Calculated properties

* Gd3ScO (space group Pm-3m): HSE06 (remark: not the ground state) density of states within about 0.2 eV of the Fermi energy 0.472 states/eV per atom, spin polarization near EF 17.37 %, modulus of rigidity (Hill average) 41.54 GPa, modulus of elasticity (Hill average) 103.5 GPa, second-order elastic constant C11 102.6 GPa, second-order elastic constant C12 50.51 GPa
* orthorhombic SrMg2Ti2O7 (space group Imm2): HSE06 calculated E_gap 3.87 eV